crystal & space group & theory & remark & energy relative to the composition-weighted average of Mo$_{3}$Rh and Mo$_{3}$Pb in their Pm$\bar{3}$n forms [meV/atom] \\
\hline
Mo6RhPb & Pm-3 & MS-PBEl & doubtful: it includes the strain energy of another functional's geometry & 18.43 \\